Calculated properties

N12 gives copper gold iodide (CuAu₃I₄) in P-43m, #215 a calculated band gap E_g of 0.2 eV.
GGA-PBEsol gives S₂TeZn₃ in P6₃mc, #186 a Voigt–Reuss–Hill shear modulus of 29.62 GPa, a Hill-averaged Young's modulus of 77.13 GPa, an elastic tensor component C11 of 106.8 GPa, an elastic tensor component C12 of 47.35 GPa and an elastic tensor component C13 of 37.73 GPa.
WC predicts that As₃B₅N₂ in R3m, #160 (at 3 GPa) has a N(E) within ~0.2 eV of E_F of 0.043 states/eV per atom.
rigid-ion Morse (force field) predicts that Ruddlesden-Popper Ba₂O₄Sn (+1.6% biaxial strain in the (001) plane) has a strain-induced change in total energy of 5.278 meV atom⁻¹ and an average of the two in-plane principal stresses (tension taken as positive) of 3.113 GPa.
r2SCAN+rVV10 predicts that NbMo2Se2Te4 in P3m1 (-4.5% biaxial strain in the (0001) plane) has a strain perpendicular to the (0001) plane of 1.933 %.
DD-r2SCANH gives triclinic Mg₂O₇V₂ (-3% biaxial strain in the (010) plane) a calculated band gap E_g of 5.4 eV.
r2SCAN-L predicts that L12 Al₃Ti has an average volume per atom of 15 Å³/atom.
GGA-PBEsol gives scandium copper indium oxide (ScCu₂InO₄) in P-3m1, #164 a lowest optical-branch frequency at the BZ center (negative for an imaginary mode) of 43.42 1/cm and a lattice thermal conductivity (κ_xx + κ_yy + κ_zz)/3 at room temperature of 17.09 W/m·K.
MACE-MPA-0 (machine-learned potential) gives NbNiCo4 in F-43m an E_form of -0.1 eV atom⁻¹.
r²SCAN gives lithium iron fluoride (LiFeF₆) in R-3, #148 an average volume per atom of 11 Å³/atom.
GGA-PBEsol gives cesium potassium palladium germanide (CsKPdGe₂) in P-6m2, #187 (+1% biaxial strain in the (10-10) plane) a strain-induced change in total energy of 2.095 meV atom⁻¹ and an average of the two in-plane principal stresses (tension taken as positive) of 0.799 GPa.
DFT-LDA gives sodium iridium sulfide (NaIrS₂) in R-3m, #166 an effective mass of electrons of 0.27 m0.
PET-MAD-S 1.6 (machine-learned potential) gives Ta3Pd2 in I4/mmm (remark: without LO-TO splitting) a maximum zone-center phonon frequency (no LO-TO splitting) of 177 1/cm.
WC gives MgCd4Te5 in I-4m2 a hole eff. mass (directional harmonic avg.) of 0.203 m0.
r²SCAN gives BaSc2Zn2 in Cmmm a lowest optical-branch frequency at the BZ center (negative for an imaginary mode) of -42.39 1/cm.
DFT-LDA predicts that Sc2GeTe4 in C2/m (remark: doubtful: it includes the strain energy of another functional's geometry) has an E_form of -0.9 eV atom⁻¹.
SCAN+rVV10 predicts that Hf₂S₄Se₂Sn in P-3m1, #164 (+1.8% shear strain between [0001] and [1-100]) has a strain-induced change in total energy of 0.133 meV atom⁻¹ and a shear stress τ of 0.114 GPa.
HSE gives ordered Si₀.₅Ge₀.₅C in P-4m2, #115 (remark: doubtful: it includes the strain energy of another functional's geometry) an energy of mixing ΔE_mix (reference states: SiC and GeC, both in space group F-43m) of 8.280 meV atom⁻¹.
r²SCAN gives CoCu in P63/mmc a magnetization M of 0.9 Bohr magnetons per atom.
SevenNet-l3i5 (machine-learned potential) predicts that Pt2Cu3 in R-3m has an average volume per atom of 14 Å³/atom.
HISS+SOC predicts that AgCuFr₂Te₄Ti in C222, #21 has an average volume per atom of 36 Å³/atom.
MACE-MPA-0 (machine-learned potential) predicts that ordered Mg₀.₆Zn₀.₄O in C2/m, #12 has a bulk elastic modulus of 159 GPa.
HSE gives Co₂FeGe₄MnSc₂ in C222, #21 (remark: not the ground state) a N(E) within ~0.2 eV of E_F of 0.276 states/eV per atom, a spin polarization P close to the Fermi level of -36.43 % and a largest on-site spin moment of 3.935 μB.
r²SCAN predicts that intermetallic NbMo₂Pt in Ama2, #40 has a N(E) within ~0.2 eV of E_F of 1.090 states/eV per atom.